Computed values

We ran r²SCAN with HSE06's shift on amorphous Ge20Sb19Te28Se33 (at.%) (remark: a learned potential made the glass) and found that its n(1550 nm) is 3.633. When amorphous Si6As9S85 (at.%) is calculated with r²SCAN+D3 (remark: a learned potential made the glass), the formation energy is -0.0786 eV atom⁻¹. We ran r²SCAN with HSE06's shift on amorphous As46Se54 (remark: a learned potential made the glass; this method failed a lab check: Tauc gap, between like materials) and found that its calculated optical band gap Eg from the Tauc plot is 1.49 eV. We ran r²SCAN on amorphous (ZrO2)0.63(La2O3)0.192(Al2O3)0.178 (remark: a learned potential made the glass) and found that its low-frequency dielectric constant is 19.7. When amorphous (In2O3)0.361(ZnO)0.544(GeO2)0.095 is calculated with r²SCAN with HSE06's shift (remark: a learned potential made the glass), the n(633 nm) is 2.106. When amorphous Si0.65B0.35O0.482N0.895 is calculated with r²SCAN (remark: a learned potential made the glass), the low-frequency dielectric constant is 6.09. We ran r²SCAN on amorphous Si45N55 (at.%, mass density 2.624 g cm⁻³) (remark: a learned potential made the glass) and found that its low-frequency dielectric constant is 8.12. We ran a learned potential on amorphous Ge40Te60 and found that its density is 5.439 g/cc, its number density of atoms is 31.01 atoms/nm³ and its average coordination number is 2.965. We ran r²SCAN on amorphous Co48Fe26P17B9 (remark: a learned potential made the glass) and found that its density is 7.619 g/cc, its average coordination number is 11.9, its average bond length d_avg is 2.462 Å and its formation energy is -0.117 eV atom⁻¹. We ran r²SCAN with HSE06's shift on amorphous Hf60Mg40 oxynitride with 16% N (remark: a learned potential made the glass) and found that its calculated optical band gap Eg from the Tauc plot is 4.38 eV and its n(633 nm) is 2.069. We ran r²SCAN+rVV10 on amorphous Ge15Te35Se50 (at.%) (remark: a learned potential made the glass) and found that its density is 4.802 g/cc, its modulus of elasticity is 15.1 GPa, its average coordination number is 2.36, its average bond length d_avg is 2.512 Å and its formation energy is -0.0378 eV atom⁻¹. We ran r²SCAN+rVV10 on amorphous (TiO2)0.88(HfO2)0.12 (remark: a learned potential made the glass) and found that its density is 4.608 g/cc, its modulus of elasticity is 129 GPa, its average cation coordination is 5.75, its average bond length d_avg is 1.960 Å and its formation energy is -3.35 eV atom⁻¹. When amorphous (Y2O3)0.55(SiO2)0.45 is calculated with r²SCAN (remark: a learned potential made the glass), the low-frequency dielectric constant is 14.7. We ran r²SCAN+rVV10 on amorphous Si39C61 (at.%, mass density 2.315 g cm⁻³) (remark: a learned potential made the glass) and found that its modulus of elasticity is 193 GPa, its average bond length d_avg is 1.841 Å, its formation energy is 0.467 eV atom⁻¹ and its hydrostatic pressure P is -5.9 GPa. We ran r²SCAN with HSE06's shift on amorphous Zn40In36Al24 oxide (remark: a learned potential made the glass) and found that its n(633 nm) is 1.965. When amorphous Si51Al31Y18 oxynitride with 10% N is calculated with HSE06 (remark: a learned potential made the glass), the calculated electronic gap counting tail states is 4.89 eV.